Computed values

Formula, Symmetry, Functional, Remark, Formation energy [eV per atom]
cubic V3Te, Pm-3n, RPA@r2SCAN, -, -0.2
Ti3TaNb2Ru6, P-3m1, HSE, doubtful: it includes the strain energy of another functional's geometry, -0.7